Computed values

1. W (No. 229), shear plane (112), shear direction [-1-11], constant isotropic confining pressure 4 GPa, all other stresses relaxed, stress and strain zeroed after pressurization: r2SCAN true shear stress (at 1.4% shear strain) 2.47 GPa, true shear stress (at 3.5% shear strain) 6.01 GPa, true shear stress (at 7% shear strain) 11.4 GPa, true shear stress (at 10.5% shear strain) 15.6 GPa, true shear stress (at 14% shear strain) 18.6 GPa, true shear stress (at 17.5% shear strain) 19.6 GPa
2. hydrogenated amorphous silicon carbonitride (a-SiCN:H, 21 at.% H, Si46N32C26H28 cell), reaction Si-C + NH3 → Si-NH2 + H-C of one molecule with one Si-C bond, single typical site: bond length 1.9 Å, Si under attack with 2 N and 2 C neighbors, departing C with 2 H and 2 Si neighbors and angles to the bond of 107°, 110° and 112°: transition-state theory on r2SCAN+rVV10 (remark: not checked against measurements; the glass is a bond-switching model; other bonds change too; this glass's gap and easiest reactions may be those of defects; may be several orders of magnitude too high; the highest of 2 saddles; a higher saddle may lie on the way; no tunnelling or back reaction) log10 of the rate per bond in s⁻¹ (in equilibrium with the gas at 1 bar, 25 °C) -39.6
3. the gas-phase dissociative ionization e⁻ + GaMe3(SMe2) → GaMe2(SMe2) + CH3⁺ + 2 e⁻: PBE0-D3(BJ)//ωB97X-D3(BJ) (remark: not checked against measurements) thermochemical threshold energy at 0 K 13.15 eV
4. gaseous SiF(NH3), name: amminefluorosilicon: CCSD(T)//ωB97X-D3(BJ) (remark: not checked against measurements) vertical ionization energy 6.06 eV, adiabatic ionization energy 5.92 eV, adiabatic electron affinity (the anion is in loosely held pieces) 0.33 eV, anion vertical detachment energy (the anion is in loosely held pieces) 1.18 eV
5. gas-phase reaction Si(CH3)3(NHSi(CH3)3) + cyclo[OSiH2OSiH2OSiH2] → Si(CH3)3(NHSiH2OSiH2OSiH2OSi(CH3)3), second reactant: a molecular model of a siloxane ring of three Si; surface modeled: silica: ωB97M-V//ωB97X-D3(BJ) (remark: not checked against measurements) reaction enthalpy at 298 K -55.6 kJ/mol, Gibbs energy of reaction at 100 °C and 1 bar 4.8 kJ/mol, Gibbs energy of reaction at 200 °C and 1 bar 22.5 kJ/mol, Gibbs energy of reaction at 300 °C and 1 bar 40.2 kJ/mol, Gibbs energy of reaction at 400 °C and 1 bar 58.0 kJ/mol
6. InP, C replacing In (C_In), q = 0, 1 unpaired e⁻, off-site C, n_def = 1 × 10²⁰ cm⁻³: HSE06 (partly with r2SCAN force constants) + T-matrix and Boltzmann transport (remark: the same calculation in r2SCAN missed its lab check; leaves out scattering by the defect's spin or reorientation) reduction of the lattice thermal conductivity at 300 K 67 %, added thermal resistivity at 300 K 29 m K/kW
7. layered hexagonal (held flat) AlN with Gd on 8.33% of the cation sites, clamped to the wurtzite phase's (0001) plane at -1% biaxial strain, one quasi-random Al44Gd4N48 cell: r2SCAN+rVV10 volume per cation site 19.74 Å³, c/a ratio 1.477, mean in-plane stress (positive if tensile) -36.3 GPa
8. amorphous 4:2:3 indium-gallium-zinc oxide, O atom (bonded to 1 In, 1 Ga and 2 Zn at 1.85 to 2.29 Å), quenched sample no. 4, free of defects: HSE06 on r2SCAN geometries (remark: such values missed their lab check; a learned potential made the glass; the sign means little, as η is near 1) quadrupole coupling C_Q of ¹⁷O 2.11 MHz